Calculated properties

Sc5SbSe4 (Immm), (010) surface, 9.7 Å film
functional: HSE06
WF: 3.1 eV

InGa3Al2N6 (C2)
functional: PET-OMAD-S (machine-learned potential)
bulk modulus K: 175 GPa

B20 RuGe, Te_Ge defect, substituted fraction x = 1/16
functional: EV93
remark: doubtful: a missing or small moment may come from starting with too little spin, or none
cell spin magnetic moment: 0.034 μ_B
maximum spin magnetic moment on a single atom: 0.005 μ_B

BaAuZnIn (R3m), (11-20) surface, 4.5 Å film
functional: PBEsol
surface formation energy: 0.7 J m⁻²